Formula	System	Method	Remark	Area-normalised count of contacts from film titanium to electrode oxygen [per nm²]	Shortest Ti(film)–O(electrode) distance [Å]	avg. contact length, film Ti to electrode O [Å]	Area-normalised count of contacts from film oxygen to electrode strontium [per nm²]	Shortest O(film)–Sr(electrode) distance [Å]	avg. contact length, film O to electrode Sr [Å]
shorted SrRuO3(001)/PbTiO3(001)/SrRuO3(001) MFM stack (tetragonal P4mm ferroelectric, SrO electrode termination)	17 cation planes thick, ending in TiO2, at -2% biaxial strain, cubic perovskite SrRuO3 strained to fit the film, abrupt single-domain model, at the interface that the polarization points away from	r²SCAN+rVV10	not checked against measurements	6.9	2.38	2.38	27.7	2.56	2.56
shorted SrRuO3(001)/BaTiO3(001)/SrRuO3(001) MFM stack (tetragonal P4mm ferroelectric, SrO electrode termination)	17 cation planes thick, ending in TiO2, at -1% biaxial strain, cubic perovskite SrRuO3 strained to fit the film, abrupt single-domain model, at the interface that the polarization points away from	r²SCAN+rVV10	not checked against measurements	6.5	2.02	2.02	26.0	2.67	2.67